We ran r²SCAN on an O atom (bonded to 2 In, 1 Ga and 1 Zn; 2.61 Å from the defect) at an O vacancy holding one H (charge -1; as H on metal; the missing O was bonded to 3 In and 1 Ga; nearest metals In at 1.6 Å, In at 1.8 Å, In at 2.2 Å, Zn at 3.5 Å and Ga at 3.6 Å) in InGaZnO4 in the amorphous state (remark: such values missed their lab check; a learned potential made the glass; metals trap two of the electrons, and in HSE06 such forms are almost never as stable as charge +1) and found that its quadrupole coupling C_Q of ¹⁷O is -0.99 MHz and its field-gradient asymmetry η is 0.67.